orthorhombic BaCuMnSe$_{3}$ (Cmcm) | PBEsol | density of states within about 0.4 eV of the Fermi level: 0.388 states/eV per atom | spin polarisation near the Fermi level: 75.85 % | shear modulus (Hill average): 21.00 GPa | Young's modulus (Hill average): 55.99 GPa | largest spin moment on one atom: 3.840 μB | Poisson's ratio (Hill average): 0.333
NiIn5 (I4/mcm), neutral In vacancy (10-fold site), 24-atom cell | r²SCAN+rVV10 (remark: doubtful) | density of states within about 0.4 eV of the Fermi level: 0.425 states/eV per atom
L12 CoPt$_{3}$, Li$_{\mathrm{Pt}}$ center, 1-in-24 replacement | HSE06 | density of states within about 0.4 eV of the Fermi level: 0.527 states/eV per atom | spin polarisation near the Fermi level: -10.52 % | net spin moment of the cell: 23.62 μB | largest spin moment on one atom: 2.498 μB
tetragonal AgGa$_{6}$ (P4/mmm) | HSE06 | density of states within about 0.4 eV of the Fermi level: 0.314 states/eV per atom
trigonal Ag$_{3}$Cu$_{2}$Al$_{3}$ (P3m1), Cu$_{\mathrm{Al}}$ (q = 0) center (next to 3 Ag and 9 Al), supercell of 32 atoms | r2SCAN | density of states within about 0.4 eV of the Fermi level: 0.288 states/eV per atom
rhombohedral Sc$_{3}$Hf$_{5}$P$_{8}$ (R$\bar{3}$m), Cl$_{\mathrm{P}}$ center (next to 4 Hf and 2 Sc), 12.5% Cl-doped | HISS | density of states within about 0.4 eV of the Fermi level: 0.229 states/eV per atom
hexagonal Ta$_{4}$NbVN$_{6}$ (P$\bar{6}$), neutral vanadium on the Ta site (site 3 of 3), supercell of 36 atoms | SG4 | density of states within about 0.4 eV of the Fermi level: 0.217 states/eV per atom
orthorhombic Ag$_{5}$CuSn$_{2}$ (Fmm2) | r2SCAN | density of states within about 0.4 eV of the Fermi level: 0.264 states/eV per atom